DFT results

crystal	case	functional	remark	zinc-67 isotropic hyperfine constant [MHz]	⁶⁷Zn hyperfine principal value (smallest in magnitude) [MHz]	intermediate-magnitude principal value of the ⁶⁷Zn hyperfine tensor [MHz]	⁶⁷Zn hyperfine tensor eigenvalue of greatest magnitude [MHz]
Ga-Zn-O in the amorphous phase (Ga:Zn at. ratio 1:5)	Zn atom (neighbours O at 1.94, 2.02 and 2.02 Å; nearest metal Zn at 2.73 Å; 1.82 Å from the defect) at an O vacancy (charge +1; the missing O was bonded to 1 Ga and 2 Zn; nearest metals Zn at 1.7 Å, Zn at 1.8 Å, Ga at 2.5 Å, Zn at 2.7 Å and Zn at 2.8 Å)	r²SCAN	not checked against measurements; a learned potential made the glass; the isotropic part lacks core polarization; this form is never the stable one in HSE06	199	187	190	220
a-InGaZnO$_4$ (low density, 5.53 g/cc)	Zn atom (neighbours O at 1.93, 1.93, 2.15 and 2.27 Å; H at 1.80 Å; nearest metal Zn at 2.96 Å; 1.8 Å from the defect) at interstitial H (charge 0; as H on metal; nearest metals Zn at 1.8 Å, Zn at 1.8 Å, Zn at 2.5 Å, Zn at 2.6 Å and Ga at 2.8 Å)	LAK on r2SCAN geometries	a learned potential made the glass; the structure isn't a minimum in HSE06; the isotropic part lacks core polarization; this form is never the stable one in HSE06	-23.1	-5.4	-30.2	-33.6
a-InGaZnO (In:Ga:Zn = 5:1:6)	Zn atom (neighbours O at 1.96, 1.97, 1.98 and 2.11 Å; H at 1.74 Å; nearest metal Zn at 2.90 Å; 1.74 Å from the defect) at interstitial H (charge 0; as H on metal; nearest metals Zn at 1.7 Å, In at 2.5 Å, Zn at 3.1 Å, In at 3.1 Å and In at 3.3 Å)	LAK on r2SCAN geometries	a learned potential made the glass; the structure isn't a minimum in HSE06; the isotropic part lacks core polarization; this form is never the stable one in HSE06	-82.0	-71.0	-76.0	-101
Ga-Zn-O in the amorphous phase (Ga:Zn at. ratio 1:1)	Zn atom (neighbours O at 1.91 and 1.92 Å; nearest metal Ga at 2.66 Å; 2.25 Å from the defect) with the most spin in its sphere at an O vacancy holding one H (charge 0; as H on metal; the missing O was bonded to 2 Ga and 2 Zn; nearest metals Zn at 1.9 Å, Ga at 2.1 Å, Ga at 2.1 Å, Zn at 2.3 Å and Zn at 3.2 Å)	HSE06 on r2SCAN geometries	not checked against measurements; a learned potential made the glass; the isotropic part lacks core polarization; this form is never the stable one in HSE06	436	422	426	460
Ga-Zn-O in the amorphous phase (Ga:Zn at. ratio 1:2)	Zn atom (neighbours O at 1.89, 1.91 and 2.01 Å; nearest metal Zn at 2.76 Å; 2.25 Å from the defect) at an O vacancy (charge +1; the missing O was bonded to 1 Ga and 3 Zn; nearest metals Ga at 1.6 Å, Zn at 2.3 Å, Zn at 2.4 Å, Zn at 2.5 Å and Ga at 3.5 Å)	LAK on r2SCAN geometries	not checked against measurements; a learned potential made the glass; the isotropic part lacks core polarization; this form is never the stable one in HSE06	80.0	70.0	73.0	97.0
In-Zn-O in the amorphous phase (In:Zn at. ratio 1:3)	Zn atom (neighbours O at 1.89, 1.99, 2.06 and 2.09 Å; nearest metal In at 2.99 Å; 3.25 Å from the defect) at an O vacancy holding two H (charge +1; as two H on metals; the missing O was bonded to 2 In and 2 Zn; nearest metals Zn at 1.8 Å, Zn at 2.4 Å, In at 2.5 Å, In at 2.6 Å and Zn at 2.7 Å)	r²SCAN	a learned potential made the glass; the structure isn't a minimum in HSE06; the isotropic part lacks core polarization; this form is never the stable one in HSE06	-6.2	-5.4	-6.1	-7.1
amorphous In-Ga-Zn oxide (In:Ga:Zn = 1:1:2)	Zn atom (neighbours O at 1.89, 1.92 and 1.97 Å; nearest metal Zn at 2.69 Å; 2.05 Å from the defect) at an O vacancy holding one H (charge 0; as H on metal; the missing O was bonded to 2 In and 2 Zn; nearest metals In at 1.9 Å, Zn at 2.0 Å, Zn at 2.2 Å, In at 2.7 Å and Zn at 3.5 Å)	HSE06 on r2SCAN geometries	not checked against measurements; a learned potential made the glass; the isotropic part lacks core polarization; this form is never the stable one in HSE06	-7.3	-1.1	-9.0	-11.7
a-InGaZnO (In:Ga:Zn = 1:1:4)	Zn atom (neighbours O at 1.98, 2.02, 2.08 and 2.24 Å; nearest metal Zn at 2.96 Å; 1.9 Å from the defect) at an O vacancy (charge +1; the missing O was bonded to 3 Zn; nearest metals Zn at 1.9 Å, Zn at 1.9 Å, Zn at 2.5 Å, Zn at 3.0 Å and Zn at 3.0 Å)	HSE06 on r2SCAN geometries	not checked against measurements; a learned potential made the glass; it may ionize in a larger cell; the isotropic part lacks core polarization; this form is never the stable one in HSE06	176	169	171	188
a-InGaZnO (In:Ga:Zn = 2:1:3)	Zn atom (neighbours O at 1.96, 1.99, 2.01 and 2.04 Å; nearest metal Zn at 2.80 Å; 2.01 Å from the defect) at an O vacancy (charge +1; the missing O was bonded to 2 In and 2 Zn; nearest metals Zn at 2.0 Å, In at 2.0 Å, In at 2.4 Å, Zn at 2.8 Å and In at 3.4 Å)	r²SCAN	not checked against measurements; a learned potential made the glass; it may ionize in a larger cell; the isotropic part lacks core polarization; this form is never the stable one in HSE06	16.4	14.2	16.1	18.8
amorphous In-Ga-Zn oxide (In:Ga:Zn = 1:3:2)	Zn atom (neighbours O at 1.94, 2.02, 2.05 and 2.13 Å; nearest metal Ga at 2.95 Å; 1.86 Å from the defect) at an O vacancy (charge +1; the missing O was bonded to 2 Ga and 1 Zn; nearest metals Ga at 1.6 Å, Zn at 1.9 Å, Ga at 2.5 Å, Ga at 3.0 Å and In at 3.5 Å)	HSE06 on r2SCAN geometries	not checked against measurements; a learned potential made the glass; it may ionize in a larger cell; the isotropic part lacks core polarization; this form is never the stable one in HSE06	53.1	50.1	51.1	58.0
a-InGaZnO (In:Ga:Zn = 1:3:6)	Zn atom (neighbours O at 1.90, 1.92, 1.96 and 2.40 Å; nearest metal Ga at 2.96 Å; 4.17 Å from the defect) at an O vacancy holding one H (charge 0; as H on metal; the missing O was bonded to 2 Ga and 1 Zn; nearest metals Ga at 1.8 Å, Zn at 2.0 Å, Ga at 2.4 Å, Zn at 2.5 Å and Zn at 3.1 Å)	r²SCAN	not checked against measurements; a learned potential made the glass; it may ionize in a larger cell; the isotropic part lacks core polarization; this form is never the stable one in HSE06	17.0	16.1	16.5	18.5